1. SiNi3 in Pm-3m, on the lattice of PtNi3: GGA-PBEsol calculated Eg 0.00 eV; vs experimental value: unstrained SiNi3 (Pm-3m): band gap = 0 eV (metallic, no gap)
2. Zr2NiZnGe2 in Immm, -2.4% (010) biaxial strain: r²SCAN calculated Eg 0.00 eV